Simulation summary

A random substitutional alloy of Zn0.75Cd0.25GeP2 (space group I-42d) was studied in HSE06, where its band gap to the lowest conduction band at (0.5, 0.5, 0) on the Brillouin zone boundary equals 1.98 eV.
A random alloy of ZrGe0.1Si0.9O4 (space group I41/a) was studied in HSE06, where its separation between the VBM and the conduction-band edge close to wave vector (0, 0, 0.64) equals 6.13 eV and its separation between the VBM and the conduction-band edge close to wave vector (0.55, 0.13, 0.02) equals 6.13 eV.
A random substitutional alloy of AlTa0.75Nb0.25O4 (space group C2/m) was studied in HSE06, where its separation between the VBM and the conduction-band edge close to wave vector (0.45, 0, 0.31) equals 5.47 eV and its separation between the VBM and the conduction-band edge close to wave vector (0.83, 0, −0.17) equals 5.55 eV.
A random substitutional alloy of InNb0.1Ta0.9O4 (space group P2/c) was studied in HSE06, where its separation between the VBM and the conduction-band edge close to wave vector (0.23, 0, −0.4) equals 5.30 eV, its band gap to the lowest conduction band at (0, 0.5, 0) on the Brillouin zone boundary equals 5.40 eV, its separation between the VBM and the conduction-band edge close to wave vector (0.04, 0.5, −0.13) equals 5.43 eV and its separation between the VBM and the conduction-band edge close to wave vector (0.27, 0.5, −0.36) equals 5.44 eV.
A random substitutional alloy of Hf0.9Zr0.1O2 (space group P21/c) was studied in HSE06, where its separation between the VBM and the conduction-band edge close to wave vector (0.45, 0, 0.14) equals 5.60 eV.
Within HSE06, a random substitutional alloy of Zr0.633Hf0.367S3 (space group P21/m) is found to have an Ec(Γ) − E_VBM of 2.01 eV and a band gap to the lowest conduction band at (0.5, 0, 0) on the Brillouin zone boundary of 2.44 eV.
Within HSE06, a random alloy of Al0.969B0.031P (space group F-43m) is found to have a separation between the VBM and the conduction-band edge close to wave vector (0.83, 0, 0) of 2.42 eV.
Within HSE06, a random substitutional alloy of Bi0.875Sc0.125VO4 (space group I41/amd) is found to have an Ec(Γ) − E_VBM of 4.11 eV.
A random substitutional alloy of CuB0.893Al0.107Se2 (space group I-42d) was studied in HSE06, where its separation between the VBM and the conduction-band edge close to wave vector (0.23, 0, 1) equals 2.64 eV.
A random substitutional alloy of Cu3Sb0.875As0.125S4 (space group I-42m) was studied in HSE06 (remark: The semilocal gap was 0.15 eV narrower at other k-points than at the end members' valleys, so the gap is too wide by about that), where its band gap to the lowest conduction band at (0.5, 0.5, 0) on the Brillouin zone boundary equals 0.49 eV and its band gap to the lowest conduction band at (0.5, 0.5, 0.5) on the Brillouin zone boundary equals 0.72 eV.
Within HSE06, a random substitutional alloy of LuTa0.35Nb0.65O4 (space group C2/c) is found to have a separation between the VBM and the conduction-band edge close to wave vector (0.01, 0.2, 0.35) of 5.32 eV, a band gap to the lowest conduction band at (0, 1, 0) on the Brillouin zone boundary of 5.32 eV, a separation between the VBM and the conduction-band edge close to wave vector (0.2, 1, −0.14) of 5.42 eV and a separation between the VBM and the conduction-band edge close to wave vector (0.59, 0, −0.61) of 5.57 eV.
Within HSE06, a random substitutional alloy of Hf0.125Ti0.875O2 (space group Pbca) is found to have a separation between the VBM and the conduction-band edge close to wave vector (0.32, 0.04, 0) of 4.11 eV.